Simulation summary

Compound  Space group  Case  Theory  Result
copper tungsten oxide (Cu3WO6)  #205  temperature: 300  Boltzmann equation in r2SCAN+U  mean relative phonon linewidth at room temperature (r2SCAN+U) 5.5 %; off-diagonal share of the phonon thermal conductivity at room temperature (Hubbard-corrected r2SCAN) 33 %
molybdenum trifluoride (MoF3)  #167  temperature: 300  Boltzmann equation in r2SCAN+U  mean relative phonon linewidth at room temperature (r2SCAN+U) 2.4 %; κC/(κP + κC) at room temperature (r2SCAN+U phonon BTE) 4.47 %
iron metagermanate (FeGeO3)  #2  temperature: 300  Boltzmann equation in r2SCAN+U  mean relative phonon linewidth at room temperature (r2SCAN+U) 1.8 %; κC/(κP + κC) at room temperature (r2SCAN+U phonon BTE) 3.02 %
TbBiV2W2O12  #7  temperature: 300  Boltzmann equation in r2SCAN+U  mean relative phonon linewidth at room temperature (r2SCAN+U) 2.0 %; κC/(κP + κC) at room temperature (r2SCAN+U phonon BTE) 14.95 %
calcium vanadium oxide (Ca4VO5)  #87  temperature: 300  Boltzmann equation in r2SCAN+U  mean relative phonon linewidth at room temperature (r2SCAN+U) 1.4 %; κC/(κP + κC) at room temperature (r2SCAN+U phonon BTE) 2.70 %
barium manganese oxide (Ba7Mn4O15)  #14  temperature: 300  Boltzmann equation in r2SCAN+U  mean relative phonon linewidth at room temperature (r2SCAN+U) 1.9 %; κC/(κP + κC) at room temperature (r2SCAN+U phonon BTE) 14.34 %
pyrochlore Lu2V2O7  -  temperature: 300  Boltzmann equation in r2SCAN+U  mean relative phonon linewidth at room temperature (r2SCAN+U) 14.1 %
CuMoO4  P21/c  temperature: 300  Boltzmann equation in r2SCAN+U  mean relative phonon linewidth at room temperature (r2SCAN+U) 5.8 %; off-diagonal share of the phonon thermal conductivity at room temperature (Hubbard-corrected r2SCAN) 48 %
Li3Cu3Mg15Ni16TaO38  R3  temperature: 300  Boltzmann equation in r2SCAN+U  mean relative phonon linewidth at room temperature (r2SCAN+U) 1.8 %
Sr8Mn7O22  Cmce  temperature: 300  Boltzmann equation in r2SCAN+U  mean relative phonon linewidth at room temperature (r2SCAN+U) 3.0 %; κC/(κP + κC) at room temperature (r2SCAN+U phonon BTE) 42.25 %
Ag2Zn2Fe(PO4)3  #9  temperature: 300  Boltzmann equation in r2SCAN+U  mean relative phonon linewidth at room temperature (r2SCAN+U) 3.7 %; κC/(κP + κC) at room temperature (r2SCAN+U phonon BTE) 51.00 %
VO(SO4)  P4  temperature: 300  Boltzmann equation in r2SCAN+U+rVV10  mean relative phonon linewidth at room temperature (r2SCAN+U) 1.0 %; κC/(κP + κC) at room temperature (r2SCAN+U phonon BTE) 2.20 %